Calculated properties

trigonal Au2Ge2ScY (space group P3m1, no. 156) was studied in MS-B86bl, where its energy of formation equals -0.91 eV/atom.
Within BEEF-vdW, tetragonal Mg2ScSn (space group P4/mmm, no. 123) is found to have an elastic constant C13 of 26.81 GPa, an elastic constant C33 of 100.2 GPa, an elastic constant C44 of 46.56 GPa, a Poisson's ratio (Hill average) of 0.202, a longitudinal speed of sound in a polycrystal of 5.256 km/s and a transverse speed of sound in a polycrystal of 3.211 km/s.
Within PET-OMat-S (machine-learned potential), monoclinic MgPb5SSe5 (space group P2/m, no. 10) (biaxially strained by +4.5% in the (001) plane) is found to have a volume of 29.2 Å³/atom.
rhombohedral Ba2HgO3 (space group R-3m, no. 166) was studied in GGA-PBEsol, where its lowest optical phonon at the zone centre (negative if imaginary) equals 49.17 cm⁻¹.